CaMgSe2 (space group Amm2) / PET-MAD-S 1.6 (machine-learned potential) (remark: doubtful: the cell and its end members may not have kept one structure) / mixing energy relative to MgSe and CaSe in the P63mc structure: 39.68 meV atom⁻¹